Within r²SCAN with the gap of HSE06, with independent particles, Mg2 N2 Sr1 [No. 164] (gap: HSE06, wavelength: 197, period: 100, width: 30, height: 150) is found to have a film refractive index at 197 nm of 2.33 and a film k at 197 nm of 1.18.